Simulation summary

Formula  Case  Method  Remark  Shift on doping of the fourth-lowest level into which the valence band edge splits (minority spin) [eV]  Spectral weight of the fourth-lowest level into which the valence band edge splits (minority spin) [%]
4H-SiC (P63mc) doped with nitrogen to 3.0×10²¹ cm⁻³ (6.25% of the silicon sites)  ordered neutral k-site dopants, 4 C neighbors, undoped-host lattice (r2SCAN), site sym. m, w/o SOC  TASK on r2SCAN geometries  not checked against measurements; another form is close in energy, and other methods may prefer it; the valence band edge is ill-defined  1.457  17